Computed values

PBE+D3(BJ) gives V(S)⁰ (site 4 of 7) in trigonal ordered NbWS3.5Se0.5 [No. 156] (36 atoms/cell) a mean outward displacement of first-shell atoms from the defect site of -0.008 Å and a maximum displacement of a host atom from its unrelaxed position of 0.042 Å.
PBE+D3(BJ) predicts that the (11-20) surface of LiCl [P63mc] (9.8 Å film) has an E_vac − E_VBM of 7.6 eV.